Calculated properties

Q: What does r²SCAN give for the (112) facet of Fe₄AlSi₃ (P4/mmm, #123) (spin polarisation off)?
A: The vacuum work function is 4.86 eV.

Task: estimate the r²SCANh result for Ca₄ZrN₄ (I4/m, #87).
Answer: heat of formation -1.03 eV atom⁻¹